[MACE-MPA-0+D3(BJ) (machine-learned potential)] In6Te3SeS2, sheet: energy of formation = -0.33 eV per atom